Calculated properties

| compound | space group | theory | electrons per atom (filled shells, Ge 4p) | band centre from the Fermi level (filled shells, Ge 4p) [eV] |
|---|---|---|---|---|
| Pt2HfGe | Cmcm | r2SCAN meta-GGA | 3.1 | -4.88 |